zirconium triselenide in P2$_1$/m, No. 11, 2D slab, 1-layer slab | PBE+D3(BJ) | electron affinity (EA) 4.93 eV
ordered ZnSn$_{0.5}$Ge$_{0.5}$S$_3$ in R3, No. 146 | PBE | calculated density 4.338 g/cm^3 | average nearest-neighbor distance ⟨d$_{NN}$⟩ 2.437 Å | lattice constant a 6.321 Å | c lattice constant 17.07 Å | mean Sn–neighbor distance (6 nearest neighbors) 2.611 Å | mean Ge–neighbor distance (6 nearest neighbors) 2.471 Å
CuPt-ordered GaAs$_{0.5}$Sb$_{0.5}$, (11-20) face, d$_{slab}$ = 8.5 Å | r²SCAN | VBM depth below vacuum 4.96 eV
VGeO$_4$ in Cmmm, No. 65 | PBEsol | DOS within ~0.2 eV of E$_F$ 0.482 states/eV per atom | spin polarisation near the Fermi level 91.82 % | maximum site-projected spin moment 0.761 μ_B
SnSSe in Cm, No. 8 | PBE+D3(BJ) (remark: doubtful) | directionally averaged hole effective mass (harmonic mean) 0.907 m_e
MnZnO$_2$ in P1, No. 1, neutral O vacancy (V$_{\mathrm{O}}$) (site 3 of 4), 32-atom host supercell | PBE | total magnetic moment per cell 0.000 μ_B | maximum site-projected spin moment 3.789 μ_B
Ge3C in P-6m2, (11-20) surface, 3.6 Å film | r²SCAN | DOS within ~0.2 eV of E$_F$ 0.280 states/eV per atom
titanium monosulfide, (10-10)-oriented film, approximately 8 Å thick, with Te on the outermost S sites | WC | DOS within ~0.2 eV of E$_F$ 1.039 states/eV per atom | spin polarisation near the Fermi level 17.36 % | maximum site-projected spin moment 0.520 μ_B
BaHfCCl in R3m, No. 160, (11-20) face, d$_{slab}$ = 5.4 Å | PBE | average nearest-neighbor distance ⟨d$_{NN}$⟩ 2.355 Å | vertical distance between the film's topmost and bottommost nuclei 5.970 Å | shortest interatomic distance d$_{min}$ 2.061 Å
wurtzite gallium nitride, S substitutional on N (S$_{\mathrm{N}}$), doped at 1 in 18, biaxially strained by -0.75% in the (0001) plane | LDA (remark: doubtful: it includes the strain energy of another functional's geometry) | substitutional energy 2.89 eV
PtNiAl$_2$ in Pmmm, No. 47, (110) face, d$_{slab}$ = 10.6 Å | r²SCAN (remark: doubtful) | DOS within ~0.2 eV of E$_F$ 0.395 states/eV per atom
CsKSnCl$_6$ in F-43m, No. 216, (110) face, d$_{slab}$ = 14.9 Å | PBE | specific surface energy 0.06 J m⁻²